First-principles data

- ZrAl3-type Pd3Tl, neutral interstitial H atom, 32-atom supercell: r2SCAN+D3(BJ)-ATM N(E) within ~0.4 eV of EF 0.326 states/eV per atom
- ZrTi2TaSi8 [Pmm2]: rVV10 N(E) within ~0.4 eV of EF 0.369 states/eV per atom
- CSi7 [P-4m2], B substituting for Si (site 2 of 4), 1 in 28: GGA-PBEsol N(E) within ~0.4 eV of EF 0.123 states/eV per atom
- hexagonal GeSb2Te4 [R-3m], neutral Te-on-Ge antisite, 28-atom cell: optB88-vdW N(E) within ~0.4 eV of EF 0.500 states/eV per atom
- trigonal SnGe6Si [P3m1, trigonal], Ga dopant on a Sn site, 1 of 4 replaced: r²SCAN (remark: doubtful) N(E) within ~0.4 eV of EF 0.073 states/eV per atom
- tetragonal Hf2TiCN2 [I4mm, tetragonal], W dopant on a Ti site, 1 of 5 replaced: GGA-PBE N(E) within ~0.4 eV of EF 0.304 states/eV per atom
- cubic Li2MgTl [Fm-3m, cubic]: GGA-PBEsol (remark: doubtful) N(E) within ~0.4 eV of EF 0.308 states/eV per atom
- tetragonal MgY2Ge2 [P4/mbm, tetragonal]: GGA-PBE N(E) within ~0.4 eV of EF 0.320 states/eV per atom
- monoclinic Si2C (disilicon carbide) [Pm, monoclinic]: GGA-PBEsol (remark: doubtful) N(E) within ~0.4 eV of EF 0.181 states/eV per atom
- hexagonal Si2GeSn [P-6m2, hexagonal], Bi dopant on a Sn site, 1 of 8 replaced: r²SCAN N(E) within ~0.4 eV of EF 0.147 states/eV per atom
- monoclinic Cu2H [C2/m, monoclinic], neutral missing Cu atom, 36-atom supercell: r²SCAN N(E) within ~0.4 eV of EF 0.157 states/eV per atom
- hexagonal NbW2Mo3S6Se6 [P-62m, hexagonal]: DFT-LDA (remark: doubtful) N(E) within ~0.4 eV of EF 0.197 states/eV per atom
- orthorhombic AuSn2In2 [C222, orthorhombic]: GGA-PBEsol N(E) within ~0.4 eV of EF 0.398 states/eV per atom
- tetragonal Sr4Sb4Bi3P [I4mm, tetragonal]: GGA-PBEsol N(E) within ~0.4 eV of EF 0.369 states/eV per atom
- hexagonal WHfS4 [P-6m2, hexagonal], P dopant on a S site (next to 3 Hf), x_P = 6.25%: rev-vdW-DF2 (remark: doubtful) N(E) within ~0.4 eV of EF 0.213 states/eV per atom
- R8 germanium [R-3, rhombohedral]: r²SCAN N(E) within ~0.4 eV of EF 0.116 states/eV per atom
- hexagonal MoSiC2 [P63mc, hexagonal], N dopant on a C site (next to 3 Mo and 1 Si), 1 of 16 replaced: GGA-PBE (remark: doubtful: the average over energy may be far from the value at the Fermi level itself, and can even change the other way) N(E) within ~0.4 eV of EF 0.515 states/eV per atom
- Hf4CN3 [Pm-3m], Ta substituting for Hf (next to 2 C and 4 N), 1 in 16: r²SCAN N(E) within ~0.4 eV of EF 0.269 states/eV per atom
- rhombohedral TaNbC2 [R-3m, rhombohedral], N dopant on a C site, 1 of 14 replaced: r2SCAN+rVV10 N(E) within ~0.4 eV of EF 0.314 states/eV per atom
- trigonal ZrPtS2Se2 [P-3m1, trigonal], Sb dopant on a Se site (next to 3 Zr), 1 of 16 replaced: PBE+D3(BJ) N(E) within ~0.4 eV of EF 0.180 states/eV per atom
- monoclinic HfTiNbN3 [C2, monoclinic], P dopant on a N site (site 2 of 3), 1 of 15 replaced: revPBE N(E) within ~0.4 eV of EF 0.384 states/eV per atom
- Sn2Si6Ge5C3 [C2]: GGA-PBE N(E) within ~0.4 eV of EF 0.235 states/eV per atom, mixing energy relative to SnSi3Ge4 and SnSi3C4 in the Amm2 structure 372.5 meV per atom
- rhombohedral Sn4As3 [R-3m, rhombohedral]: PW91 (remark: doubtful: the average over energy may be far from the value at the Fermi level itself, and can even change the other way) N(E) within ~0.4 eV of EF 0.346 states/eV per atom
- tetragonal BaSc4Si3 [P4/mmm, tetragonal], Mn dopant on a Sc site, x_Mn = 25%: DFT-LDA N(E) within ~0.4 eV of EF 0.838 states/eV per atom, spin polarisation in the vicinity of the Fermi level -10.44 %, M_tot per cell 2.895 μ_B, highest spin moment of any atom 3.025 μ_B